formula  space group  case  method  remark  surface energy γ [J m-2]
wurtzite ZnS  P63mc  (10-10) surface, 13.0 Å film  SevenNet-0 (machine-learned potential)  -  0.43
BeZn2S3(11-20) slab  No. 156  7.3 Å thick  MACE-MPA-0 (machine-learned potential)  -  0.40
MoCrO4(100) slab  No. 65  6.5 Å thick  DFT (PBE)  not the ground state  0.83
LaIrSi3(100) slab  No. 107  8.5 Å thick  rVV10  doubtful: it includes the strain energy of another functional's geometry  1.30
TaWMo(100) slab  No. 42  4.8 Å thick  DFT (PBE)  doubtful: it includes the strain energy of another functional's geometry  3.50
Co2Cu3(001) slab  No. 71  18.4 Å thick  PET-OMat-S (machine-learned potential)  -  1.80
MoSiC2(11-20) slab  No. 156  4.7 Å thick  vdW-DF  doubtful: it includes the strain energy of another functional's geometry  1.93
IrCoGeSi(001) slab  No. 4  9.6 Å thick  DFT-LDA  doubtful: it includes the strain energy of another functional's geometry  1.97